{"formula": "an extra Be atom in porous organosilicate glass (SiCOH) with two methyl groups to three Si", "case": "charge 0, mean over cells", "xc": "DFT-r2SCAN", "remark": "the glass is a bond-switching model", "Bader charge of Be in the initial state of the migration [e]": 1.75, "total magnetisation at the starting point of the migration path [Bohr magnetons]": 0.0, "NN distance of Be (initial state, IS, of the migration path) [angstrom]": 1.43, "distortion energy of the amorphous matrix in the initial state of migration [eV]": 8.68}